Simulation summary

Within PBEsol, trigonal Au₂Ti₇N₆ [P-3m1, #164] (rich: N) is found to have a surface energy of the lowest termination of the easiest face at the N-rich limit of 1.06 J/m².